Computed values

When a surface Ta atom (bonded to 5 N, and to C of the adsorbate; 0.5 Å below the adsorbate-free surface's top heavy atom; one of 2 alike) beside intact adsorbed Ru(EtCp)2 on structurally distorted (100)-oriented cubic TaN with a bare surface (adsorbate coverage of 0.65 per nm²) is calculated with RPBE ΔSCF on r2SCAN+rVV10 geometries (remark: its lab check passed, but had no case like this; the thin slab distorts; the surface is metastable, as it has a lower form; a lower magnetic state wasn't used; partly dissociated, with a bond stretched by over 18%; the slab is probably too thin, so it may be 0.4 eV off; its calibration, in a metal, may not carry over; a bond of the surface opens), the EB(Ta 4f7/2) (EF = 0, calibrated to one experimental line) is 23.76 eV.